{"formula": "Cs2Ag2NiPdSe4", "sg": "Pmm2, no. 25", "xc": "AM05+U", "theoretical E_gap [eV]": 0.00}
{"formula": "Zr3NiO", "sg": "Cmcm", "xc": "r2SCAN-L", "theoretical E_gap [eV]": 0.00}
{"formula": "MnAu9Cu2", "sg": "P4/mmm, no. 123", "case": "15 GPa", "xc": "DFT-r2SCAN", "theoretical E_gap [eV]": 0.00}
{"formula": "Sr3Bi2Te6", "sg": "R-3m, no. 166", "xc": "HSE06+D3", "theoretical E_gap [eV]": 1.05}
{"formula": "InAl4N2P3", "sg": "I-4m2", "case": "on the lattice of GaAl4N2P3", "xc": "DFT-HSE06", "remark": "doubtful", "theoretical E_gap [eV]": 0.26}
{"formula": "C2H6Cl5SeTa", "sg": "Cmc2_1, no. 36", "case": "1 GPa", "xc": "HSE06+D3", "theoretical E_gap [eV]": 3.24}
{"formula": "LuGa2Al4P7", "sg": "Imm2, no. 44", "case": "2 GPa", "xc": "DFT-HSE06", "theoretical E_gap [eV]": 1.72}
{"formula": "NaCuMnSe2", "sg": "Cm, no. 8", "case": "(001) in-plane biaxial strain of +1.6%, no out-of-plane cell relaxation", "xc": "DFT-HSE06", "theoretical E_gap [eV]": 1.74}